Calculated properties

Compound & Theory & Remark & Surface-diffusion hop rate per path, lowest-barrier direction, 25 °C [s⁻¹] & Surface-diffusion hop rate per path, lowest-barrier direction, 100 °C [s⁻¹] & Surface-diffusion hop rate per path, lowest-barrier direction, 250 °C [s⁻¹] & Surface-diffusion hop rate per path, lowest-barrier direction, 400 °C [s⁻¹] \\
\hline
individual W atom on an uncovered MgO(100) substrate & transition-state theory on HSE06//r2SCAN+rVV10 with r2SCAN+rVV10's prefactor & the same calculation in r2SCAN+rVV10 missed its lab check on barriers; assumes that the spin changes freely along the path & 0.058 & 36 & 54000 & 3.1e+06 \\